Task: estimate the r²SCAN result for BiMg2O6Zr (space group R3, No. 146).
Answer: size of the Zr NMR quadrupolar coupling C_Q 25.5 MHz and highest nuclear quadrupole resonance frequency of zirconium 7.65 MHz

Task: estimate the r2SCAN+rVV10 result for Bi2Ca2Mg (space group Ibam, No. 72).
Answer: average Bader charge of Ca 1.41 e, average Bader charge of Mg 1.49 e and average Bader charge of Bi -2.15 e

Q: What does r²SCAN give for Rb2KPbF8 (space group P2/m)?
A: The Bader volume averaged over Rb sites is 25.9 Å^3, the Bader volume averaged over K sites is 19.9 Å^3, the Bader volume averaged over Pb sites is 13.2 Å^3 and the Bader volume averaged over F sites is 17.0 Å^3.

Task: estimate the r²SCAN result for HfNiRhIr (space group Pmmm).
Answer: position of the reflectivity dip 660 nm and reflectivity at the bottom of the spectral dip 47 %

Task: estimate the r2SCAN+rVV10 result for CeRb2S6Sc2 (space group C2/m, No. 12).
Answer: electric field gradient V_zz at Sc 0.52 ×10²¹ V/m², η_Q(Sc) 0.14, size of the Sc NMR quadrupolar coupling C_Q 2.75 MHz and highest nuclear quadrupole resonance frequency of scandium 0.588 MHz

Q: What does r2SCAN+rVV10 give for W2MoSe4S2 (space group P3m1)?
A: The density of states effective mass for electrons is 1.1 m_0, the conduction-band effective DOS at 300 K is 3e+19 per cm³, the spacing of the two lowest CBs is 0.61 eV, the effective hole mass is 0.91 m_0, the m_h* (DOS) is 0.96 m_0 and the N_V (300 K) is 2.4e+19 per cm³.

Task: estimate the r²SCAN result for Ac2O2Te (space group I4/mmm, No. 139).
Answer: volume 24.7 Å^3/atom

Q: What does r²SCAN give for GeNiTa4 (space group P4/mcc, No. 124)?
A: The electric field gradient V_zz at Ta is 12.4 ×10²¹ V/m², the η_Q(Ta) is 0.15, the size of the Ta NMR quadrupolar coupling C_Q is 952 MHz, the highest nuclear quadrupole resonance frequency of tantalum is 203 MHz, the electric field gradient V_zz at Ni is 7.67 ×10²¹ V/m² and the η_Q(Ni) is 0.00.

Task: estimate the r²SCAN result for Rh2Zn3 (space group P4/m).
Answer: bulk modulus 168 GPa

Task: estimate the r²SCAN result for Ga2Ir2Li2TaTi (space group P-4m2, No. 115).
Answer: electric field gradient V_zz at Li 0.03 ×10²¹ V/m², electric field gradient V_zz at Ti 0.42 ×10²¹ V/m², η_Q(Ti) 0.00, size of the Ti NMR quadrupolar coupling C_Q 2.49 MHz, highest nuclear quadrupole resonance frequency of titanium 0.533 MHz and electric field gradient V_zz at Ta -2.55 ×10²¹ V/m²

Q: What does r²SCAN give for AuZn6Ga (space group P-1)?
A: The electric field gradient V_zz at Ga is 12.8 ×10²¹ V/m², the η_Q(Ga) is 0.13, the size of the Ga NMR quadrupolar coupling C_Q is 52.8 MHz and the highest nuclear quadrupole resonance frequency of gallium is 26.5 MHz.

Task: estimate the r²SCAN result for Mg3RhSr (space group P2_1/m, No. 11).
Answer: E_form -0.21 eV/atom

Task: estimate the r²SCAN result for C2Cr4GaZn (space group P-6m2, No. 187).
Answer: (ρλ)_max (worst transport axis) 121 ×10⁻¹⁶ Ω m² and spin polarisation of the current -9 %

Q: What does r²SCAN give for H4LaRh (space group Immm, No. 71)?
A: The 5d-projected electron count per La site in the occupied bands is 1.7, the occupied La 5d band center relative to the valence band maximum is -2.91 eV, the 4f-projected electron count per La site in the occupied bands is 0.2, the occupied La 4f band center relative to the valence band maximum is -1.66 eV, the 4d-projected electron count per Rh site in the occupied bands is 8.3 and the occupied Rh 4d band center relative to the valence band maximum is -1.73 eV.

Q: What does r2SCAN+U shifted to the HSE06 gap give for Fe2O15P5 (space group Pc, No. 7)?
A: The calculated absorption edge offset above E_g is 2.18 eV, the direct absorption onset at α = 10 μm⁻¹ is 4.14 eV, the absorption coefficient at 589 nm from direct transitions is 0.00 per μm and the ideal solar cell efficiency for a 0.5 μm thick absorber with direct absorption only is 0.6 %.

Task: estimate the r2SCAN+rVV10 result for In4As3Se (space group I-42m).
Answer: bulk modulus 51 GPa